DFT results

With r²SCAN, we obtain for Ba2GeSi (Amm2) a small-sphere absorption in water over the 400–700 nm range of 11 μm²/μm³ and a small-sphere absorption in water over the 700–1350 nm range of 5.1 μm²/μm³.
Calculations on CaLa4P5 (Immm) with r2SCAN+rVV10 yield a small-sphere absorption in water over the 400–700 nm range of 13 μm²/μm³ and a small-sphere absorption in water over the 700–1350 nm range of 9.0 μm²/μm³.
With r²SCAN, we obtain for VGe (P2_13) a small-sphere absorption in water over the 400–700 nm range of 13 μm²/μm³ and a small-sphere absorption in water over the 700–1350 nm range of 4.9 μm²/μm³.
Calculations on La6Zn5Sb (Cmmm) with r²SCAN yield a small-sphere absorption in water over the 400–700 nm range of 20 μm²/μm³ and a small-sphere absorption in water over the 700–1350 nm range of 4.2 μm²/μm³.
Calculations on Sn2AlHf5 (I4/mcm) with r²SCAN yield a small-sphere absorption in water over the 400–700 nm range of 16 μm²/μm³ and a small-sphere absorption in water over the 700–1350 nm range of 6.0 μm²/μm³.
With r²SCAN, we obtain for ScIr3B (Pm-3m) a small-sphere absorption in water over the 400–700 nm range of 7.5 μm²/μm³ and a small-sphere absorption in water over the 700–1350 nm range of 4.6 μm²/μm³.
Calculations on InAg (P2_1/m) with r²SCAN yield a small-sphere absorption in water over the 400–700 nm range of 8.3 μm²/μm³ and a small-sphere absorption in water over the 700–1350 nm range of 2.2 μm²/μm³.
Calculations on Ga4AuPd3La2 (P-4m2) with r²SCAN yield a small-sphere absorption in water over the 400–700 nm range of 29 μm²/μm³ and a small-sphere absorption in water over the 700–1350 nm range of 4.9 μm²/μm³.
With r²SCAN, we obtain for Mg2YLa (Fm-3m) a small-sphere absorption in water over the 400–700 nm range of 18 μm²/μm³ and a small-sphere absorption in water over the 700–1350 nm range of 5.9 μm²/μm³.
Calculations on Pr9Sb5O5 (P4/n) with r2SCAN+rVV10 yield a small-sphere absorption in water over the 400–700 nm range of 11 μm²/μm³ and a small-sphere absorption in water over the 700–1350 nm range of 4.3 μm²/μm³.
Calculations on PtRhLa (P-6m2) with r²SCAN yield a small-sphere absorption in water over the 400–700 nm range of 10 μm²/μm³ and a small-sphere absorption in water over the 700–1350 nm range of 2.4 μm²/μm³.
With r²SCAN, we obtain for Rh2Ca2As (Fdd2) a small-sphere absorption in water over the 400–700 nm range of 18 μm²/μm³ and a small-sphere absorption in water over the 700–1350 nm range of 5.6 μm²/μm³.
With r²SCAN, we obtain for SnPtBa2 (P2_1/m) a small-sphere absorption in water over the 400–700 nm range of 17 μm²/μm³ and a small-sphere absorption in water over the 700–1350 nm range of 5.4 μm²/μm³.
Calculations on YPd8 (I4/mmm) with r²SCAN yield a small-sphere absorption in water over the 400–700 nm range of 19 μm²/μm³ and a small-sphere absorption in water over the 700–1350 nm range of 4.6 μm²/μm³.
With r²SCAN, we obtain for Bi6Rh7Y4 (Im-3m) a small-sphere absorption in water over the 400–700 nm range of 16 μm²/μm³ and a small-sphere absorption in water over the 700–1350 nm range of 5.3 μm²/μm³.
Calculations on AlPd4Sc2Y (R-3m) with r²SCAN yield a small-sphere absorption in water over the 400–700 nm range of 26 μm²/μm³ and a small-sphere absorption in water over the 700–1350 nm range of 6.2 μm²/μm³.
With r²SCAN, we obtain for BaScPd (P4/nmm) a small-sphere absorption in water over the 400–700 nm range of 34 μm²/μm³ and a small-sphere absorption in water over the 700–1350 nm range of 6.6 μm²/μm³.
With r²SCAN, we obtain for Ga2InAuBa (Imm2) a small-sphere absorption in water over the 400–700 nm range of 17 μm²/μm³ and a small-sphere absorption in water over the 700–1350 nm range of 5.3 μm²/μm³.
With r²SCAN, we obtain for ZnPdRu2Sc4 (R-3m) a small-sphere absorption in water over the 400–700 nm range of 18 μm²/μm³ and a small-sphere absorption in water over the 700–1350 nm range of 5.3 μm²/μm³.
With r²SCAN, we obtain for W2FePt (I4/mmm) a small-sphere absorption in water over the 400–700 nm range of 11 μm²/μm³ and a small-sphere absorption in water over the 700–1350 nm range of 3.1 μm²/μm³.
With r²SCAN, we obtain for Ru3TiZr2 (P4/mmm) a small-sphere absorption in water over the 400–700 nm range of 8.2 μm²/μm³ and a small-sphere absorption in water over the 700–1350 nm range of 4.1 μm²/μm³.
With r²SCAN, we obtain for Co3SrB2 (P6/mmm) a small-sphere absorption in water over the 400–700 nm range of 17 μm²/μm³ and a small-sphere absorption in water over the 700–1350 nm range of 6.5 μm²/μm³.
Calculations on Zn4Cu4Ir (I4/mmm) with r²SCAN yield a small-sphere absorption in water over the 400–700 nm range of 18 μm²/μm³ and a small-sphere absorption in water over the 700–1350 nm range of 4.5 μm²/μm³.
Calculations on NiMg2Si (P6_3/mmc) with r²SCAN yield a small-sphere absorption in water over the 400–700 nm range of 12 μm²/μm³ and a small-sphere absorption in water over the 700–1350 nm range of 6.0 μm²/μm³.
Calculations on Al4CuRh3La2 (P-4m2) with r²SCAN yield a small-sphere absorption in water over the 400–700 nm range of 19 μm²/μm³ and a small-sphere absorption in water over the 700–1350 nm range of 5.4 μm²/μm³.
Calculations on Rh3Zn2Ge (P-3m1) with r²SCAN yield a small-sphere absorption in water over the 400–700 nm range of 15 μm²/μm³ and a small-sphere absorption in water over the 700–1350 nm range of 6.3 μm²/μm³.
With r²SCAN, we obtain for Ba2RhAu (P21/m) a small-sphere absorption in water over the 400–700 nm range of 17 μm²/μm³ and a small-sphere absorption in water over the 700–1350 nm range of 5.1 μm²/μm³.
With r²SCAN, we obtain for La2RhGa8 (P4/mmm) a small-sphere absorption in water over the 400–700 nm range of 15 μm²/μm³ and a small-sphere absorption in water over the 700–1350 nm range of 3.8 μm²/μm³.
With r2SCAN+rVV10, we obtain for CsLuAgTe3 (Cmcm) a small-sphere absorption in water over the 400–700 nm range of 3.2 μm²/μm³ and a small-sphere absorption in water over the 700–1350 nm range of 16 μm²/μm³.
With r²SCAN, we obtain for Mg2Ag6Sn (C2/m) a small-sphere absorption in water over the 400–700 nm range of 15 μm²/μm³ and a small-sphere absorption in water over the 700–1350 nm range of 3.5 μm²/μm³.
With r²SCAN, we obtain for Au5Pd6Ca (Immm) a small-sphere absorption in water over the 400–700 nm range of 19 μm²/μm³ and a small-sphere absorption in water over the 700–1350 nm range of 5.8 μm²/μm³.
With r²SCAN, we obtain for CaZrIr4 (F-43m) a small-sphere absorption in water over the 400–700 nm range of 8.9 μm²/μm³ and a small-sphere absorption in water over the 700–1350 nm range of 2.9 μm²/μm³.